Within DFT (r2SCAN), As1 Br1 Ni2 in P-4m2 (+2.4% uniaxial deformation along [100]) is found to have a strain energy Es of 2.824 meV atom⁻¹ and a uniaxial stress (+ tensile, − compressive) of 2.043 GPa.

Within DFT (PBE), C6 Ta5 W1 in Cmmm (-1% uniaxial deformation along [001]) (remark: doubtful) is found to have a strain energy Es of 2.987 meV atom⁻¹.

cubic cadmium sulphide in F-43m (+2% [111] uniaxial strain, lateral dimensions fixed) was studied in DFT (PBE), where its strain energy Es equals 2.519 meV atom⁻¹ and its uniaxial stress (+ tensile, − compressive) equals 1.751 GPa.

Ca2SiO4 (dicalcium silicate) in P2_1/c (-4.5% [100] uniaxial strain, lateral dimensions fixed) was studied in DFT (PBEsol), where its strain energy Es equals 15.57 meV atom⁻¹ and its uniaxial stress (+ tensile, − compressive) equals -8.032 GPa.

Within PET-OMat-S+D3(BJ) (machine-learned potential), Cl1 P1 Zr1 in P3m1 ((0001) in-plane biaxial strain of -0.8%) is found to have a strain energy Es of 1.042 meV atom⁻¹ and a ⟨σ∥⟩ (tension positive) of -0.977 GPa.

Within GFN1-xTB (tight binding), Sc1 Si4 Sn3 in Pm-3m ((001) in-plane biaxial strain of -1.5%) is found to have a strain energy Es of 7.923 meV atom⁻¹ and a ⟨σ∥⟩ (tension positive) of -5.083 GPa.

Within SevenNet-l3i5 (machine-learned potential), Co1 Mn1 Ni3 Pd3 in P-4m2 (+2% uniaxial deformation along [001]) is found to have a strain energy Es of 1.840 meV atom⁻¹ and a uniaxial stress (+ tensile, − compressive) of 2.332 GPa.

Within DFT (PBE), Ag5CuSn2 in Pmm2 (-3% biaxial strain in the (100) plane) (remark: doubtful) is found to have a strain energy Es of 11.58 meV atom⁻¹.

α-tin ((001) in-plane biaxial strain of -0.75%) was studied in PET-OMat-S (machine-learned potential), where its strain energy Es equals 0.695 meV atom⁻¹ and its ⟨σ∥⟩ (tension positive) equals -0.388 GPa.

Within DFT (PBE), Ruddlesden-Popper Sr2SnO4 in I4/mmm (+0.75% biaxial strain in the (001) plane) is found to have a strain energy Es of 0.944 meV atom⁻¹ and a ⟨σ∥⟩ (tension positive) of 1.427 GPa.

Ba1 Hg2 Se7 Si2 in Pc (+3% equibiaxial strain in (001), other strain components zero) was studied in PET-MAD-S 1.6 (machine-learned potential), where its strain energy Es equals 6.322 meV atom⁻¹ and its ⟨σ∥⟩ (tension positive) equals 1.011 GPa.

Within SevenNet-0 (machine-learned potential), Cd3 S2 Se2 Zn1 in Pm ((001) in-plane biaxial strain of -1.2%) is found to have a strain energy Es of 1.900 meV atom⁻¹ and a ⟨σ∥⟩ (tension positive) of -0.977 GPa.

Within MACE-MPA-0 (machine-learned potential), CaNiSi2O6 in C2/c (-1% uniaxial strain along [001]) is found to have a strain energy Es of 0.581 meV atom⁻¹ and a uniaxial stress (+ tensile, − compressive) of -1.637 GPa.

Within DFT (PBE), Cu2ZnSnSe4 (CZTSe) in I-42m ((100) in-plane biaxial strain of +1.5%) is found to have a strain energy Es of 2.098 meV atom⁻¹ and a ⟨σ∥⟩ (tension positive) of 0.941 GPa.

Bi2 Ge1 Sb2 Te7 in P-3m1 ((0001) in-plane biaxial strain of -3.6%) was studied in rev-vdW-DF2, where its strain energy Es equals 20.00 meV atom⁻¹ and its ⟨σ∥⟩ (tension positive) equals -2.763 GPa.

Within MACE-MPA-0 (machine-learned potential), Pb2Ge5Si5 in P3m1 (-0.8% biaxial strain in the (0001) plane) is found to have a strain energy Es of 1.165 meV atom⁻¹ and a ⟨σ∥⟩ (tension positive) of -0.942 GPa.

Ca1 Sb2 Zn2 in P-3m1 (+3% equibiaxial strain in (0001), other strain components zero) was studied in PET-MAD-S 1.6 (machine-learned potential), where its strain energy Es equals 16.28 meV atom⁻¹ and its ⟨σ∥⟩ (tension positive) equals 3.186 GPa.

Within DFT (PBE), tetragonal perovskite potassium niobate ((001) in-plane biaxial strain of -1.6%) is found to have a strain energy Es of 4.441 meV atom⁻¹.

Within MACE-MPA-0 (machine-learned potential), Mo1 N3 Nb1 Zr1 in P2_1/m (+1% uniaxial deformation along [001]) (remark: doubtful: it relaxed to a cell whose proportions differ from the given one's by over 8%) is found to have a strain energy Es of 1.059 meV atom⁻¹ and a uniaxial stress (+ tensile, − compressive) of 3.045 GPa.

Within PET-OMat-S (machine-learned potential), Ga2 Ni1 Ru1 in P4/mmm (sheared by +1.5% between the [100] and [001] axes) is found to have a strain energy Es of 0.650 meV atom⁻¹ and a shearing stress of 1.040 GPa.

Al2O3 (aluminum oxide) in R-3 (sheared by +4.5% between the [1-100] and [0001] axes) was studied in PET-OMat-S (machine-learned potential), where its strain energy Es equals 5.304 meV atom⁻¹ and its shearing stress equals 4.028 GPa.

Cu5 In3 O4 in Cm ((010) in-plane biaxial strain of -3%) was studied in DFT (r2SCAN), where its strain energy Es equals 8.433 meV atom⁻¹ and its ⟨σ∥⟩ (tension positive) equals -2.638 GPa.

Within MACE-MPA-0 (machine-learned potential), Al2 Ga2 N3 P1 in Cm (+1.2% uniaxial deformation along [010]) is found to have a strain energy Es of 0.965 meV atom⁻¹ and a uniaxial stress (+ tensile, − compressive) of 1.899 GPa.

Ba2CaWO6 in I4/m (+2.4% biaxial strain in the (110) plane) was studied in PET-OMAD-S (machine-learned potential), where its strain energy Es equals 12.20 meV atom⁻¹ and its ⟨σ∥⟩ (tension positive) equals 5.272 GPa.